Calculated properties

trigonal La2 O2 Se1 (space group No. 164) (temperature: 300) was studied in DFT (r2SCAN), where its κL along the highest-κ direction at 300 K (r2SCAN, BTE) equals 10.60 W m-1 K-1, its lowest directional κL at 300 K (r2SCAN, phonon BTE) equals 8.53 W m-1 K-1, its isotope-pure κph at T = 300 K, averaged over directions (BTE, r2SCAN) equals 10.06 W m-1 K-1, its average relative linewidth ⟨Γ/ω⟩ at 300 K from the r2SCAN phonon Boltzmann equation equals 1.7 %, its relative coherence contribution to the lattice thermal conductivity at 300 K (BTE, r2SCAN) equals 1 % and its 4ph scattering rate Γ_4ph normalised by the total rate for heat-carrying modes at 300 K (BTE with r2SCAN force constants) equals 5 %.

Within DFT (r2SCAN), NaSr2ReO6 (space group P21/c) (temperature: 300) is found to have a κL along the highest-κ direction at 300 K (r2SCAN, BTE) of 2.44 W m-1 K-1, an isotope-pure κph at T = 300 K, averaged over directions (BTE, r2SCAN) of 2.11 W m-1 K-1, a r2SCAN average phonon linewidth-to-frequency ratio at 300 K of 3.5 %, a relative coherence contribution to the lattice thermal conductivity at 300 K (r2SCAN) of 15 %, a 4ph scattering rate Γ_4ph normalised by the total rate for heat-carrying modes at 300 K (BTE with r2SCAN force constants) of 11 % and a phonon MFP at 50% of cumulative κL at 300 K from the Boltzmann transport equation with r2SCAN of 22.3 nm.

hexagonal B1 Cs1 Hf1 O4 (space group No. 189) (temperature: 300) was studied in DFT (r2SCAN), where its κL along the highest-κ direction at 300 K (r2SCAN, BTE) equals 6.76 W m-1 K-1, its isotope-pure κph at T = 300 K, averaged over directions (BTE, r2SCAN) equals 4.64 W m-1 K-1, its 4ph scattering rate Γ_4ph normalised by the total rate for heat-carrying modes at 300 K (BTE with r2SCAN force constants) equals 7 % and its phonon MFP at 50% of cumulative κL at 300 K from the Boltzmann transport equation with r2SCAN equals 15.7 nm.

rhombohedral Al2 Ba1 O8 Si2 (space group No. 148) (temperature: 300) was studied in DFT (r2SCAN), where its κL along the highest-κ direction at 300 K (r2SCAN, BTE) equals 8.00 W m-1 K-1, its isotope-pure κph at T = 300 K, averaged over directions (BTE, r2SCAN) equals 6.30 W m-1 K-1, its 4ph scattering rate Γ_4ph normalised by the total rate for heat-carrying modes at 300 K (BTE with r2SCAN force constants) equals 9 % and its phonon MFP at 50% of cumulative κL at 300 K from the Boltzmann transport equation with r2SCAN equals 10.7 nm.